{"compound": "Ti4AsInN2", "space_group": "P-6m2", "system": "on the lattice of Ti4AuInN2", "method": "LDA", "density of states within about 0.2 eV of the Fermi energy [states/eV per atom]": 0.611}
{"compound": "YTi₂", "space_group": "R-3m", "system": "with the lattice vectors of YSc₂", "method": "rSCAN", "density of states within about 0.2 eV of the Fermi energy [states/eV per atom]": 1.579, "mean Fermi speed [10⁵ m/s]": 1.771}
{"compound": "TiNb₂Pt", "space_group": "P4₂/mmc", "method": "HSE06", "density of states within about 0.2 eV of the Fermi energy [states/eV per atom]": 0.456}
{"compound": "InSc₂Hf", "space_group": "P4/mmm", "method": "MS1", "density of states within about 0.2 eV of the Fermi energy [states/eV per atom]": 0.874, "mean Fermi speed [10⁵ m/s]": 3.495}
{"compound": "L12 TaRh₃", "space_group": "Pm-3m", "system": "+1.2% uniaxial deformation along [001]", "method": "PBEsol", "density of states within about 0.2 eV of the Fermi energy [states/eV per atom]": 0.524, "mean Fermi speed [10⁵ m/s]": 5.329, "E_strain [meV per atom]": 2.181, "stress along the uniaxial loading direction (positive for tension) [GPa]": 4.072}
{"compound": "VPdNi", "space_group": "P-6m2", "method": "HISS", "density of states within about 0.2 eV of the Fermi energy [states/eV per atom]": 0.528, "mean Fermi speed [10⁵ m/s]": 5.711}
{"compound": "Zr₃Ir₂PdAl₃", "space_group": "P-62m", "method": "r2SCAN", "density of states within about 0.2 eV of the Fermi energy [states/eV per atom]": 0.416}
{"compound": "MgPd₂Cu", "space_group": "Fm-3m", "method": "PBEsol", "density of states within about 0.2 eV of the Fermi energy [states/eV per atom]": 0.183, "mean Fermi speed [10⁵ m/s]": 9.381, "Hill-averaged shear modulus GH [GPa]": 54.55, "E_Hill [GPa]": 145.0, "C11 [GPa]": 175.6, "C12 [GPa]": 124.6}